LiAgIn2Te4 (lithium silver indium telluride) (I-4, tetragonal)
functional: HSE06+D3
magnetic moment per atom: 0.00 μB/atom

GdMnO3 (Pnma)
functional: r²SCAN+U
magnetic moment per atom: 0.60 μB/atom

AgZn3InS5 (silver zinc indium sulfide) (P1, triclinic)
functional: r²SCAN
magnetic moment per atom: 0.00 μB/atom

Sc5Pd3 (P63/mcm)
functional: GGA-PBEsol
magnetic moment per atom: 0.00 μB/atom

PdZrF6 (palladium zirconium fluoride) (Fm-3m, cubic)
functional: HSE
remark: the magnetic order is undecided
magnetic moment per atom: 0.00 μB/atom

Sr2ZnAsN (P21/m)
functional: r²SCAN+rVV10
magnetic moment per atom: 0.00 μB/atom

CdAs2 (cadmium arsenide) (P4_12_12, tetragonal)
functional: HSE
magnetic moment per atom: 0.00 μB/atom

BaGa2O4 (barium gallium oxide) (P6_322, hexagonal)
functional: r²SCAN+rVV10
magnetic moment per atom: 0.00 μB/atom

Bi2ZrO5 (bismuth zirconium oxide) (Pnma, orthorhombic)
functional: r²SCANh
magnetic moment per atom: 0.00 μB/atom

CaTi2SnO6 (calcium titanium tin oxide) (Amm2, orthorhombic)
functional: GGA-PBEsol
magnetic moment per atom: 0.00 μB/atom

MgNi5As2 (magnesium nickel arsenide) (Immm, orthorhombic)
functional: r²SCAN
magnetic moment per atom: 0.00 μB/atom

ZnMn2S4 (Fd-3m)
functional: r²SCAN
magnetic moment per atom: 1.14 μB/atom

LiBC (P6_3/mmc, hexagonal)
functional: r²SCAN+rVV10
magnetic moment per atom: 0.00 μB/atom

MnGe2Te4 (R-3m, rhombohedral)
functional: r²SCAN+rVV10
magnetic moment per atom: 0.00 μB/atom

U2PdC2 (uranium palladium carbide) (I4/mmm, tetragonal)
functional: r²SCAN+rVV10
remark: the magnetic order is undecided
magnetic moment per atom: 0.67 μB/atom

Hf3TiO8 (P-1)
functional: r²SCAN
magnetic moment per atom: 0.00 μB/atom